crystal, symmetry, system, lab value, theory, result
Ga4Br7, "R-3m, #166", (0001)-plane biaxial strain: -0.75%, -, HSE06@PBE, calculated E_g 2.9 eV
palladium(II) selenide, "P6_3mc, #186", -, -, PET-OMAD-S (machine-learned potential), ΔE (vs. P42/m phase) 247.5 meV atom⁻¹
Nd2Co14Sn3, R3m, -, -, DFT-PBE, unit cell dimension a 8.762 Å; c-axis lattice parameter 12.59 Å
VAu4O4, "I-42m, #121", -, -, DFT (r2SCAN), average DOS within approximately ±0.2 eV of the Fermi level 0.324 states/eV per atom
hafnium carbide, "P3m1, #156", -, "HfC (cubic, Fm-3m): density = 12.76 g/cm³ (theoretical density)", DFT (LDA), crystal density 10.54 g cm⁻³; mean distance to the closest neighbouring atom 2.128 Å; unit cell dimension a 3.591 Å; c-axis lattice parameter 26.89 Å; mean Hf-site bond distance (CN = 4) 2.144 Å
ordered Hf0.5Zr0.5ReSi, "Amm2, #38", -, -, DFT-PBEsol, average DOS within approximately ±0.4 eV of the Fermi level 0.261 states/eV per atom
Al6P5As, P-4m2, at 2 GPa, -, PBE0@PBE, calculated E_g 2.7 eV
ZrTa4C5, C2/m, +1.2% biaxial strain in the (001) plane, -, PET-OMat-S (machine-learned potential), E(ε) − E(0) 6.132 meV atom⁻¹; average of the two in-plane principal stresses (tension taken as positive) 7.013 GPa